DFT results

CoAgAl2, (110) film, about 8 Å thick (on the ordered crystal's own axes), with In for the outermost Al
functional: GGA-PBEsol
remark: doubtful
electronic density of states near the Fermi level (within about 0.2 eV): 0.499 states/eV per atom

Sn3Ge5 in R3m, neutral tin monovacancy (VSn) (site 1 of 3), 32-atom cell
functional: GGA-PBEsol
electronic density of states near the Fermi level (within about 0.4 eV): 0.250 states/eV per atom

ZrTaC2 in R-3m, yttrium on the zirconium site (YZr), 1 in 7
functional: GGA-PBE
unit-cell parameter a: 3.244 Å
c lattice constant: 16.03 Å
⟨dNN⟩ (dopant site, 6-fold coordination): 2.399 Å
per-atom volume change ΔV/V0: 1.265 %

Ta2C in Pbcn, (001) surface, 10.7 Å film
functional: GGA-PBEsol
average distance from each atom to its closest neighbor: 2.125 Å
slab thickness between the outermost nuclei: 9.267 Å
separation of the closest pair of atoms: 2.072 Å

In2BAs3 in Imm2
functional: r²SCAN
V/N: 22.8 A^3/atom

NbW4 in Fmmm, (010) surface, 6.7 Å film
functional: GGA-PBEsol
average distance from each atom to its closest neighbor: 2.698 Å
slab thickness between the outermost nuclei: 4.656 Å
separation of the closest pair of atoms: 2.675 Å

3R-molybdenum disulfide in R3m, 2D form, 3 layers
functional: PET-OMat-S+D3(BJ) (machine-learned potential)
cleaving energy: 0.50 J/m2

TiSnSe4 in Pmn21
functional: rVV10
unit-cell parameter a: 3.724 Å
length of lattice vector b: 6.750 Å
c lattice constant: 12.03 Å
volumetric mass density: 5.297 g cm⁻³
average distance from each atom to its closest neighbor: 2.632 Å
avg. interlayer spacing: 6.017 Å